Calculations on an O atom (bonded to 1 In, 1 Ga and 1 Zn; 2.97 Å from the defect) at interstitial H (charge +1; as a hydroxyl; nearest metals Ga at 2.5 Å, Zn at 2.6 Å, Zn at 2.6 Å, Ga at 2.7 Å and In at 2.7 Å) in amorphous mixed oxide of indium, gallium and zinc in the atomic proportions 1:1:2 with r2SCAN (remark: such values missed their lab check; a learned potential made the glass) yield a ¹⁷O NMR quadrupolar coupling parameter C_Q of 5.06 MHz and an asymmetry parameter of the nuclear quadrupole interaction of 0.34.
With detailed balance with unit sticking on r2SCAN+rVV10//rev-vdW-DF2, we obtain for TaI4 adsorbed on Al-terminated Al3Ta(110) (remark: the same calculation in rev-vdW-DF2 missed its lab check on binding energies) a base-10 logarithm of the desorption rate constant in s⁻¹ at 200 °C of -18.3, a base-10 logarithm of the desorption rate constant in s⁻¹ at 300 °C of -12.0 and a base-10 logarithm of the desorption rate constant in s⁻¹ at 400 °C of -7.6.
Calculations on dissociation of adsorbed H2 into 2 adsorbed H atoms on Mo(110) at a F precoverage of 7.1 nm⁻² (surface cell area 1.12 nm²) with harmonic transition-state theory on r2SCAN+rVV10//rev-vdW-DF2 (remark: the same calculation in rev-vdW-DF2 missed its lab check on clean surfaces' barriers; the layer rearranges into a higher form than its reference, and a lower one may exist; the saddle has no imaginary mode on a rigid slab; the saddle is mainly another motion than the bond's breaking) yield a log₁₀ of the forward rate constant kf (s⁻¹) at 200 °C of 12.4, a log₁₀ of the forward rate constant kf (s⁻¹) at 300 °C of 12.5 and a log₁₀ of the forward rate constant kf (s⁻¹) at 400 °C of 12.6.
Calculations on the oxidation of the SiGe model compound GeH(SiH3)F–H at the Ge–H bond with HO2⁻ in aqueous solution (3 additional explicit water molecules, 1 M etchant, stepwise oxidation) with DLPNO-CCSD(T)/CBS//B3LYP-D4 plus ωB97M-V/SMD solvation (remark: this method missed its lab check; the change with temperature is unreliable; ωB97M-V's barriers for Ge and SiGe are far above those from measured etch rates) yield a log10 of the pseudo-first-order Eyring rate constant per bond in s⁻¹ at 80 °C and 1 mol/L etchant of -2.3.
Calculations on Cu segregant at the Ta-terminated Rh(111)/WC-type TaN(0001) coincidence interface (solute coverage 1 atom per 1.00 nm², 16:13 coincidence cell, 13.9° rotation, TaN strained 1.5% and 1.5%) with r2SCAN (remark: not checked against measurements; an idealized interface, with no sites tried inside the TaN; the host has moments that may be an artifact; the conductor would break within itself first) yield a free-surface segregation energy in rhodium, solute on the Rh fracture surface, referenced to a bulk substitutional site (negative if bound) of -0.40 eV.
Calculations on the dissociation of SiH2N(C(CH3)(NCH3))(CH3)* into SiHN(C(CH3)(NCH3))(CH3)* and H* on Si-terminated IrSi(011) (b < a < c setting) with rev-vdW-DF2 (remark: not checked against measurements) yield a ΔrE for separately adsorbed species of -0.44 eV.
With r2SCAN+rVV10//rev-vdW-DF2, we obtain for adsorbed CH3O on the (111) surface of nickel (surface cell area 0.85 nm²) (remark: not checked against measurements; the surface itself rearranges; at best metastable in rev-vdW-DF2; a forced packing, past saturation; its magnetic state may differ from rev-vdW-DF2's) an E_f/adsorbate (mean) at 11.8 per nm², gas references CH4, H2O and H2 of 1.31 eV.
With r2SCAN+rVV10, we obtain for tetragonal (P42/nmc) HfO2 with Gd on 6.25% of the cation sites and compensating vacancies on 1.56% of the O sites (stress-free, one quasi-random Hf30Gd2O63 cell) an effective coordination number of gadolinium of 7.8, a mean bond distance of Gd to its bonded neighbours of 2.342 Å, an effective coordination number of hafnium of 6.7, a mean bond distance of Hf to its bonded neighbours of 2.141 Å, an effective coordination number of oxygen of 3.4 and a mean bond distance of O to its bonded neighbours of 2.151 Å.
With rev-vdW-DF2, we obtain for the reaction HCOO* → CO2* + H* on Rh(111) (remark: not checked against measurements) a ΔrE for separately adsorbed species of 0.16 eV.
With r2SCAN, we obtain for a silicon self-interstitial in 4H-SiC (μ_tot(q = +1) = 1 μB, μ_tot(q = 0) = 0 μB) (remark: a lower state was found; one charge is never the lowest (negative U); such values missed their lab check) a reorganization energy in charge state +1, from the optimized geometry of charge state 0 of 0.40 eV, a Huang–Rhys S of the final charge state +1 after a vertical transition at the geometry of charge state 0 of 6.1, an effective phonon frequency ħΩ for charge state +1 in the +1/0 configuration coordinate diagram of 58 meV, a reorganization energy in charge state 0, from the optimized geometry of charge state +1 of 0.39 eV, a Huang–Rhys S of the final charge state 0 after a vertical transition at the geometry of charge state +1 of 5.8 and an effective phonon frequency ħΩ for charge state 0 in the +1/0 configuration coordinate diagram of 59 meV.
Calculations on the reaction 7/4 TiI4(g) + 1/2 Si2Cl6(g) + 7/2 H2(g) → TiSi(s) + 3/4 TiCl4(g) + 7 HI(g) with ωB97M-V with measured sublimation enthalpies and rev-vdW-DF2's formation energy of the solid (remark: this method missed its lab check) yield a 298 K reaction enthalpy of 3.21 eV.
Calculations on an O atom (bonded to 3 Al at 1.78 to 2.00 Å; 6.4 Å from the defect's centre; 5.0 Å into the amorphous Al2O3 from the interface at the Ga face (0001) of Al0.25Ga0.75N) at an O vacancy (charge +1; spin moment 1 μB; 3.2 Å into the amorphous Al2O3 from the interface at the N face (000-1) of Al0.25Ga0.75N) in a stack of Al2O3 on Al0.25Ga0.75N(0001) with PBEsol ΔSCF on HSE06 geometries (remark: atoms' shifts narrowly missed their lab check; one small model of the interface; the glass has partly ordered) yield an initial-state O 1s CLS vs. the mean line of the defect-free a-Al2O3 interior of -0.11 eV and a screening contribution to the O 1s binding-energy shift with respect to the average inside the a-Al2O3 without the defect of 0.00 eV.
Calculations on the bcc Mo(110) / 15.5 O atoms per nm² / hcp Ru(0001) junction (bottom-to-top order, 14:15 surface-cell match, maximum strain 1.4%, 11° twist between close-packed rows of successive crystals) with RPBE (remark: the same calculation in r2SCAN missed its lab check; an idealized interface; a lower structure may exist) yield a smallest work of separation among the possible fracture planes of 0.71 J/m2.
Calculations on Zn on Ga's site next to interstitial H in InGaZnO4 in P2/m (Ga and Zn ordered in rows, charge +1, spin 1/2, about C1 symmetry, nucleus: O with 1 Ga at 1.94 Å and 2 Zn at 2.05 to 2.06 Å, with the most spin) with PBEsol on HSE06 geometries yield an isotropic hyperfine interaction with the oxygen-17 nucleus of -17.2 MHz, an electron–nuclear dipolar coupling constant T for ¹⁷O (A∥ = A_iso + 2T) of -52.0 MHz, a ¹⁷O quadrupolar coupling constant CQ of -2.76 MHz and a net unpaired spin inside the atomic Voronoi polyhedron of 0.348 electrons.
With r2SCAN+rVV10, we obtain for a single Mo atom adsorbed on Cu(110) (remark: this method missed its lab check on metal adatoms; the adatom is metastable, as it's lower once it enters or rearranges the surface; functionals disagree on its spin) an Ead, free-atom reference (negative for exothermic adsorption) of -3.061 eV.
Calculations on bis(ethylcyclopentadienyl)ruthenium adsorbed on a full inhibitor layer of methanesulfonic acid (bound by MeSO3H + NH2* → CH3SO3* + NH3; 3.4 per nm²), less one molecule per cell, on amorphous Si3N4 surface with 4.3 NH2 nm⁻² and 4.3 NH nm⁻² (1.16 nm² supercell) with transition-state theory on optB88-vdW//r2SCAN+rVV10 (remark: not checked against measurements; one patch of a glass that a learned potential made; the slab has a lower form; with estimated vibrations) yield an Arrhenius activation energy Ea,des for desorption of the intact molecule, T = 250 °C of 1.01 eV, a decadic logarithm of the molecular desorption rate constant in s⁻¹ at 150 °C of 6.1, a decadic logarithm of the molecular desorption rate constant in s⁻¹ at 250 °C of 8.5 and a decadic logarithm of the molecular desorption rate constant in s⁻¹ at 350 °C of 10.0.